Calculated properties

Si(110), with one H on each top Si atom, etch step (*Si)(*SiH)SiF2 + F(g) → (*SiH)SiF3 + *Si• (F• breaking the Si-Si back bond; once the site has reacted with 1 HF), 1.25 nm² cell
functional: r2SCAN+rVV10
remark: not checked against measurements
ΔE_rxn (separated reactants → product): -4.62 eV

reaction RuCl(CO)* → RuCl* + CO* on Ru/Si-terminated CsCl-type RuSi(110)
functional: r2SCAN+rVV10//rev-vdW-DF2
remark: this method puts whole depositions too far uphill
surface reaction energy ΔE, each adsorbate in its own cell: 0.33 eV

dissociation of adsorbed AlH(CH3)Br into Al(CH3)Br* and H* on Al-terminated Al3Ti(110)
functional: rev-vdW-DF2
remark: this method puts whole depositions too far uphill
surface reaction energy ΔE, each adsorbate in its own cell: -0.01 eV

surface reaction CH3C(O)O_ads → CH2C(O)O_ads + H_ads on single-crystal Rh(211)
functional: rev-vdW-DF2
remark: not checked against measurements
surface reaction energy ΔE, each adsorbate in its own cell: 0.31 eV

hydroxylated monoclinic HfO2(-111), with 2.3 terminal OH and 2.3 bridging OH per nm², reaction OH* + MeSO3H → O3SMe* + H2O (surface group's replacement), 1.31 nm² cell
functional: RPBE//r2SCAN+rVV10
remark: not checked against measurements
reaction energy after desorption of the gaseous product, relative to the separated reactants: -0.59 eV
reaction energy at the most stable site found, from separated reactants to separated products: -0.87 eV
energy of reaction from isolated reactants to adsorbed products, before any product desorbs: -1.16 eV
energy of desorption of the gaseous product: 0.58 eV

amorphous MoO3 with 4.1 OH per nm² (a model of molybdenum's native oxide), reaction O-H* + MoCl5 → O-MoCl4* + HCl at a full inhibitor layer of aniline (bound by aniline + OH* → C6H6N* + H2O; 2.7 per nm²), less one molecule per cell,, 1.46 nm² cell
functional: optB88-vdW//r2SCAN+rVV10
remark: not checked against measurements; one patch of a glass that a learned potential made; the separated products may be too high
overall energy change of reaction from isolated reactants to isolated products: -0.71 eV

amorphous Al2O3 with 7.2 OH per nm², reaction O-H* + MoOCl4 → O-MoOCl3* + HCl at a full inhibitor layer of bis(dimethylamino)dimethylsilane (bound by SiMe2(NMe2)2 + H* → SiC4H12N* + C2H7N; 1.8 per nm²), less one molecule per cell,, 1.11 nm² cell
functional: rev-vdW-DF2//r2SCAN+rVV10
remark: not checked against measurements; one patch of a glass that a learned potential made; other bonds change too; the slab has a lower form
reaction energy from the separated reactants to the adsorbed products: -1.61 eV
overall energy change of reaction from isolated reactants to isolated products: -1.14 eV

dissociation of adsorbed Al(C2H5)2Cl into adsorbed Al(C2H5)Cl and C2H5 on the Al-terminated RuAl(100) surface
functional: rev-vdW-DF2
remark: this method puts whole depositions too far uphill
surface reaction energy ΔE, each adsorbate in its own cell: 0.38 eV

the reaction cyclo[CH(CH2CH3)CH2CH2CH2CH2]* → cyclo[C(CH2CH3)CH2CH2CH2CH2]* + H* on Ni-terminated δ-Ni2Si(100) (axes b < a < c)
functional: r2SCAN+rVV10//rev-vdW-DF2
remark: not checked against measurements
surface reaction energy ΔE, each adsorbate in its own cell: 0.25 eV

the reaction Si2H6* + Cl* → SiH3SiH2* + HCl* on Si-terminated CoSi2(111)
functional: optB88-vdW//rev-vdW-DF2
remark: not checked against measurements; an adsorbed state has a lower form, perhaps behind a barrier; a bond is so stretched that an adsorbate may be little more than its pieces
surface reaction energy ΔE, each adsorbate in its own cell: -0.05 eV

the reaction Al(CH3)2ClI* → Al(CH3)2Cl* + I* on Al-terminated θ-CuAl2(001) precovered with 8.2 Cl per nm², 1.46 nm² cell
functional: rev-vdW-DF2
remark: this method puts whole depositions too far uphill; the surface itself rearranges; the layer rearranges into a higher form than its reference, and a lower one may exist
surface reaction energy ΔE, each adsorbate in its own cell: 0.05 eV

chlorinated rutile TiO2(110), with 2.6 terminal Cl and 2.6 bridging Cl per nm², etch step *TiCl2 + *O + HF(g) + HF(g) → *TiCl2-F + *O-H + HF(g) (HF splitting its H-F bond over TiCl2 and O, with a second HF as the proton's relay), at a site where one Ti atom starts bonded to O at 1.83, O at 1.84, O at 1.96, O at 2.01, Cl at 2.47, Cl at 2.50 Å, 1.15 nm² cell
functional: rev-vdW-DF2//r2SCAN+rVV10
remark: not checked against measurements; includes the strain of a crowded layer; other bonds change too; sensitive to the slab's thickness; the product isn't quite the equation's
ΔEr from isolated reactants to desorbed products: -0.45 eV
energy of reaction from the isolated reactants to the adsorbed products, without desorption: -1.34 eV
ΔE_des of the gaseous product: 0.89 eV